Computed values

crystal  space group  functional  result
magnesium zinc selenide MgZnSe<sub>2</sub>  Pmc2<sub>1</sub>  r2SCAN  square root of the 1D mean-square displacement of Mg at 0 K 6.0 pm; square root of the 1D mean-square displacement of Mg at 300 K 12.0 pm; square root of the 1D mean-square displacement of Zn at 0 K 5.0 pm; square root of the 1D mean-square displacement of Zn at 300 K 12.0 pm; square root of the 1D mean-square displacement of Se at 0 K 4.4 pm; square root of the 1D mean-square displacement of Se at 300 K 10.7 pm
In<sub>2</sub>ZnSe<sub>3</sub>S  P1  r2SCAN  square root of the 1D mean-square displacement of In at 0 K 4.2 pm; square root of the 1D mean-square displacement of In at 300 K 11.4 pm
calcium zinc nitride Ca<sub>2</sub>ZnN<sub>2</sub>  I4/mmm  r2SCAN  square root of the 1D mean-square displacement of N at 0 K 6.0 pm; square root of the 1D mean-square displacement of N at 300 K 8.7 pm; square root of the 1D mean-square displacement of Ca at 0 K 4.7 pm; square root of the 1D mean-square displacement of Ca at 300 K 8.1 pm; square root of the 1D mean-square displacement of Zn at 0 K 4.4 pm; square root of the 1D mean-square displacement of Zn at 300 K 8.6 pm
Zn<sub>4</sub>TeSe<sub>3</sub>  P-43m  r2SCAN  square root of the 1D mean-square displacement of Zn at 0 K 4.9 pm; square root of the 1D mean-square displacement of Zn at 300 K 11.5 pm; square root of the 1D mean-square displacement of Se at 0 K 4.2 pm; square root of the 1D mean-square displacement of Se at 300 K 9.8 pm; square root of the 1D mean-square displacement of Te at 0 K 3.8 pm; square root of the 1D mean-square displacement of Te at 300 K 9.7 pm
sphalerite (zinc sulfide)  -  r2SCAN  square root of the 1D mean-square displacement of S at 0 K 5.0 pm; square root of the 1D mean-square displacement of S at 300 K 9.5 pm; square root of the 1D mean-square displacement of Zn at 0 K 4.8 pm; square root of the 1D mean-square displacement of Zn at 300 K 10.8 pm
antiperovskite BiCa<sub>3</sub>N  -  r2SCAN  square root of the 1D mean-square displacement of N at 0 K 5.9 pm; square root of the 1D mean-square displacement of N at 300 K 8.1 pm; square root of the 1D mean-square displacement of Ca at 0 K 5.2 pm; square root of the 1D mean-square displacement of Ca at 300 K 9.4 pm; square root of the 1D mean-square displacement of Bi at 0 K 3.4 pm; square root of the 1D mean-square displacement of Bi at 300 K 8.8 pm
technetium phosphide TcP<sub>3</sub>  Pnma  r2SCAN  square root of the 1D mean-square displacement of P at 0 K 4.3 pm; square root of the 1D mean-square displacement of P at 300 K 6.0 pm; square root of the 1D mean-square displacement of Tc at 0 K 3.0 pm; square root of the 1D mean-square displacement of Tc at 300 K 4.9 pm
Mg<sub>2</sub>SiSe<sub>4</sub>  Pnma  r2SCAN  square root of the 1D mean-square displacement of Mg at 0 K 6.4 pm; square root of the 1D mean-square displacement of Mg at 300 K 12.1 pm; square root of the 1D mean-square displacement of Si at 0 K 4.9 pm; square root of the 1D mean-square displacement of Si at 300 K 9.4 pm; square root of the 1D mean-square displacement of Se at 0 K 4.4 pm; square root of the 1D mean-square displacement of Se at 300 K 10.0 pm